Crystal & Theory & Valence band offset ΔE_v (positive if lower in Pb2ZrTiO6) [eV] \\
\hline
BaZrN2(001) [P4/nmm]/Pb2ZrTiO6(110) [I4mm] [perovskite (100)] junction & r²SCAN+rVV10 with HSE06 band edges & 0.72 \\